Crystal & Space group & System & Method & Remark & Result \\
\hline
reactant complex of the gas-phase oxygen transfer MoOCl3 + CO → MoCl3 + CO2 & - & S = 1/2 & PBE0-D3(BJ)//ωB97X-D3(BJ) & not checked against measurements & H − H(separated reactants) at 298 K -52.4 kJ mol⁻¹ \\
tetragonal AlZr2 & I4/mcm, tetragonal & monocrystalline with (100) top facet, current flow in the plane of that facet and normal to [001], zero surface specularity & r²SCAN + a Boltzmann size-effect model & not checked against measurements; its bulk resistivity comes from a calculation that missed its lab check & square-wire resistivity at 295 K and 5 nm linewidth 78.7 micro-ohm cm; square-wire resistivity at 295 K and 10 nm linewidth 64.8 micro-ohm cm; square-wire resistivity at 295 K and 20 nm linewidth 58.2 micro-ohm cm \\
hexagonal SiC & P6_3mc, hexagonal & (0001) cleavage, 4H crystal split into Si- and C-terminated halves between atomic planes separated by 1.89 Å & PBEsol on rescaled r²SCAN geometries & not checked against measurements; may depend on the slab's thickness & Griffith work of fracture after relaxation in a 1×1 in-plane cell (both fracture surfaces together) 7.40 J m-2; rigid decohesion energy (sum over both surfaces, no relaxation) 7.90 J m-2 \\
splitting of chemisorbed SiBrCl into adsorbed SiBr and a chlorine adatom on Si-terminated NbSi2(10-12) & - & - & harmonic transition-state theory on optB88-vdW//rev-vdW-DF2 & the same calculation in rev-vdW-DF2 missed its lab check on barriers & log10 of the forward rate constant in s⁻¹ at 200 °C 9.8; log10 of the forward rate constant in s⁻¹ at 300 °C 10.3; log10 of the forward rate constant in s⁻¹ at 400 °C 10.6; log10 of the reverse rate constant in s⁻¹ at 300 °C, per site at unit coverages 3.5 \\
[TiO(OH)3]⁻(aq) & - & tetrahedral configuration, multiplicity 1 & ωB97M-V/SMD//B3LYP-D4 with no outer waters & - & Ti partial atomic charge (IAO) 1.40 e; IAO charge on the oxo ligand -0.86 e; average intrinsic atomic orbital (IAO) charge per OH ligand -0.51 e; maximum hydrogen IAO charge 0.395 e \\
m-HfO2 & - & molybdenum at an interstitial site, overall spin moment 1 μB when the defect charge is +3, 2 μB when it is +2, metastable arrangement when it is +3 & HSE06 & such barriers missed their lab check, and real ones can be far lower & classical e⁻ capture barrier (CCD curve crossing, q_initial = +3) 1.33 eV; electron capture barrier from Marcus theory (initial charge state +3) 1.22 eV \\
rutile modification of TiO2 & - & (110) thin film at an equibiaxial strain of -3%, C2/m phase, axes of the rutile prototype with a ≤ b & LDA & the same calculation in r2SCAN+rVV10 missed its lab check; functionals give different space groups; r2SCAN+rVV10 missed a lab check of how strain shifts anatase's soft mode; undoped rutile TiO2 comes out much too soft & soft-mode wavenumber along a 121 cm⁻¹; b-axis soft-mode frequency 121 cm⁻¹; soft-mode frequency ωs in the c direction 115 cm⁻¹; fraction of the a-axis ionic permittivity due to the soft mode 0.18; relative weight of the soft mode in the phonon part of the permittivity (E ∥ b) 0.22; fraction of the c-axis ionic permittivity due to the soft mode 0.41 \\
2H-AlN & - & sulfur on the nitrogen site, charge +1, atom: Al with 3 N at 1.85 Å and 1 S at 2.26 Å, 2.3 Å from the defect & HSE06 ΔSCF on r²SCAN geometries & such values missed their lab check, which had only other elements & Al 2p XPS chemical shift relative to the defect-free host 0.73 eV \\
amorphous indium gallium oxide (3:1 In:Ga) with one O replaced by F & - & O site whose first shell was In at 2.15, 2.16, 2.17 and 2.21 Å, electron chemical potential at the CBM, atomic chemical potentials set by ½F2 and ½O2 & DD-PBE0 & a learned potential made the glass; not checked against measurements; one site in one model & E_form, charge state +1 -0.31 eV; E_form, charge state -1 0.59 eV \\
cubic Ru & Fm-3m, cubic & tensile axis ∥ [111], all other σij = 0 & r2SCAN & past the first instability in r2SCAN & true stress at 5% tensile strain 26.0 GPa; true stress at 7.5% tensile strain 35.6 GPa; true stress at 10% tensile strain 42.8 GPa; true stress at 12.5% tensile strain 47.7 GPa; true stress at 15% tensile strain 50.7 GPa; true stress at 17.5% tensile strain 51.9 GPa \\
a-SiO2 (4.1 OH/nm²) & - & MoO2Cl2 adsorbed on a full inhibitor layer of pinacolborane (bound by HBpin + H* → BC6H12O2* + H2; 2.8 per nm²), less one molecule per cell,, 1.45 nm² surface unit cell & HSE06-D3(BJ)//r²SCAN+rVV10 & not checked against measurements; one patch of a glass that a learned potential made; the slab has a lower form & adsorption energy for molecular (undissociated) adsorption, negative if favorable -0.77 eV \\
NH2OH-induced Si-O bond rupture in the SiF3-OSi(OH)3 cluster model of SiO2 in aqueous media with the reagent's O as the donor atom & - & 3 added explicit waters, c(etchant) = 1 mol/L, associative path instead of the lowest path located & ωB97M-V/C-PCM//B3LYP-D4 & this method missed its lab check & activation free energy at 25 °C (largest rise from the reactants or any earlier minimum) 66.8 kJ mol⁻¹ \\
cubic diamond (C) & - & substitutional indium impurity, lowest-energy configuration for each charge state & HSE06 & - & thermodynamic transition level ε(+1/0) relative to the valence band maximum at a hydrostatic volumetric strain of -1.5% 0.722 eV; thermodynamic transition level ε(+1/0) relative to the valence band maximum at a hydrostatic volumetric strain of +1.5% 0.700 eV; (+1/0) transition level above the valence band maximum under -2% biaxial (001) in-plane strain, for the lowest-energy orientation 0.666 eV; (+1/0) transition level above the valence band maximum under +2% biaxial (001) in-plane strain, for the lowest-energy orientation 0.447 eV; (+1/0) charge transition level above the VBM at -1% strain under uniaxial stress along [110], most favorable defect orientation 0.652 eV \\
reaction of TiCl4 with SiH4 to form Ti(SiH3)Cl3 and HCl in the gas phase & - & - & CCSD(T)//ωB97X-D3(BJ) & not checked against measurements; its basis overbinds saddles with such heavy atoms, so the barrier is probably too low & H(TS) − H(separated reactants) at 298 K on the singlet (S = 0) surface 195.0 kJ mol⁻¹ \\
CH3C(C)N(a) → CH3CC(a) + N(a) on the Co(0001) facet & - & - & r²SCAN+rVV10//rev-vdW-DF2 & not checked against measurements & energy of reaction with all species adsorbed separately -0.07 eV \\
aqueous oxidation of the Si-H bond of Si(SiH3)(PH2)(OH)-H (a cluster model of silicon with phosphorus) by HO2⁻ & - & 3 additional explicit water molecules, 1 M etchant, stepwise oxidation & LC-ωPBE-D3(BJ)/SMD//B3LYP-D4 & this method missed its lab check & G(reactant complex) − G(separated reactants) at 25 °C -6.1 kJ mol⁻¹; Gibbs free energy of the first transition state (Si-O bond formation) relative to the separated reactants at 25 °C 20.4 kJ mol⁻¹; ΔG(INT) vs. separated reactants (adduct, 25 °C) 5.1 kJ mol⁻¹; TS2 free energy relative to the sum of the isolated reactants (H-O forms as Si-H and O-O break with H transfer, T = 25 °C) 71.4 kJ mol⁻¹; G(product complex) − G(separated reactants) at 25 °C -456.1 kJ mol⁻¹ \\